We ran DFT-r2SCAN on RhLuNaSb [P-43m, no. 215] and found that its energy of formation is -0.51 eV per atom. When 2H-LiTaSe2 [P63/mmc] is calculated with SevenNet-0 (machine-learned potential), the shear modulus (Hill average) is 24.04 GPa, the Young's modulus (Hill average) is 63.84 GPa, the elastic constant C11 is 117.0 GPa, the elastic constant C12 is 66.37 GPa, the elastic constant C13 is 27.60 GPa and the elastic constant C33 is 94.32 GPa. We ran DFT-r2SCAN on CuRu2Co [P4/mmm, no. 123] and found that its bulk modulus is 202 GPa. When 1T-HfTe2 [P-3m1] (+2.4% shear strain between [11-20] and [0001]) is calculated with r²SCAN+D3(BJ), the density of states within about 0.2 eV of the Fermi level is 0.162 states/eV per atom, the mean Fermi velocity is 3.650 10⁵ m/s, the energy relative to the unstrained cell is 0.733 meV/atom and the shear stress is 0.326 GPa. We ran DFT-r2SCAN on GaMn2Mo [Fm-3m, no. 225] (remark: doubtful) and found that its density of states within about 0.2 eV of the Fermi level is 0.459 states/eV per atom, its mean Fermi velocity is 3.576 10⁵ m/s, its spin polarisation near the Fermi level is -25.71 %, its shear modulus (Hill average) is 52.32 GPa, its Young's modulus (Hill average) is 138.5 GPa and its elastic constant C11 is 151.8 GPa. We ran r²SCAN+D3(BJ)-ATM on PtLa4O8 [Cmmm, no. 65] and found that its volume is 14.4 Å³ per atom. We ran LDA+U on CrRb3O4 [I-42m, no. 121] and found that its largest spin moment on one atom is 1.032 μB. We ran DFT-r2SCAN on In4AlP3Sb2 [Imm2] (on the lattice of Ga4AlP3Sb2) and found that its mean distance to the nearest neighbour is 2.451 Å and its mean distance from the In site to its 4 nearest neighbours is 2.507 Å. When Al2CS [I-42d, no. 122] is calculated with DFT-HSE06, the volume is 15.2 Å³ per atom. When Al3CuIr3 [R3m, no. 160] ((10-10) biaxial strain, ε = -3.6%) is calculated with DFT-r2SCAN, the density of states within about 0.2 eV of the Fermi level is 0.554 states/eV per atom, the energy relative to the unstrained cell is 52.25 meV/atom and the mean in-plane stress, positive in tension is -17.63 GPa. When ZrGe2 [P4/nmm] is calculated with rSCAN, the calculated band gap is 0.00 eV. Experiment gives ZrGe2 (oC12 (ZrSi2), Cmcm) a band gap of 0 eV (a metal, no gap). When TiMnIrNi [P42/mmc] is calculated with DFT-PBEsol (remark: doubtful: it relaxed to a cell whose proportions differ from the given one's by over 8%), the elastic constant C13 is 186.1 GPa, the elastic constant C33 is 367.4 GPa, the elastic constant C44 is 141.8 GPa, the largest spin moment on one atom is 2.373 μB, the Poisson's ratio (Hill average) is 0.290 and the longitudinal speed of sound in a polycrystal is 5.516 km/s. When Sc2CuAlO5 [P3m1] is calculated with r²SCAN+rVV10, the energy of formation is -2.84 eV per atom. We ran HSE12s on Ru2ZrN [P4/nmm, no. 129] (remark: doubtful) and found that its volume is 13.2 Å³ per atom. We ran DFT-r2SCAN on La2Au3Al4Ge [P-4m2] and found that its volume is 20.7 Å³ per atom. When NiNbSi [Imma, no. 74] is calculated with RPA@r²SCAN, the energy of formation is -0.62 eV per atom.